DFT results

- La on Si's site near the interface of nitrided SiO2 on the polar faces of 4H-SiC, 2.9 Å into the 4H-SiC from interface 1, the Si face, (0001), of 4H-SiC against nitrided SiO2: TASK (remark: one site in one model; shallow levels aren't counted) q(E_F = E_VBM), 4H-SiC 0.00 e, stable charge state at the CBM of 4H-SiC -1 e